Computed values

* cubic SrTiO₃, interstitial ruthenium atom, chemical potentials referenced to the elemental phases: r2SCAN with HSE06 band edges (remark: a lower state may be missing; not checked against measurements) formation energy with the Fermi level at midgap 3.71 eV, preferred defect charge q with the electron chemical potential at mid-gap 3 e
* wurtzite ZnO (P63mc), Y on Zn's site, with the pure elements as reservoirs: r2SCAN with HSE06 band edges (remark: not checked against measurements) formation energy with the Fermi level at midgap -4.96 eV, preferred defect charge q with the electron chemical potential at mid-gap 1 e